Simulation summary

Task: estimate the DFT (LDA) result for a neutral Ag vacancy in AgGaO2 (space group P3m1) (36-atom cell, from the pure elements).
Answer: formation enthalpy 0.8 eV